DFT results

formula & space group & case & method & remark & result \\
\hline
orthorhombic Ca2PtO4 & Pbam, orthorhombic & electron transport & HSE06 + spin-orbit coupling & - & (S²σ/τ)_max at T = 300 K 20 ×10¹⁰ W/(m K² s); (S²σ/τ)_max at T = 600 K 40 ×10¹⁰ W/(m K² s); (S²σ/τ)_max at T = 900 K 51 ×10¹⁰ W/(m K² s) \\
monoclinic MgB12C2 & - & - & r2SCAN & without LO-TO splitting & top zone-centre optical mode 1103 1/cm \\
tetragonal Mg2Rh4AlGe & P4/mmm, tetragonal & - & r2SCAN & - & electrical resistivity at 300 K 3.8 μΩ-cm \\
orthorhombic C8H4N4O2Pb & C2221, orthorhombic & - & r2SCAN+rVV10 & - & formation energy -0.15 eV/atom \\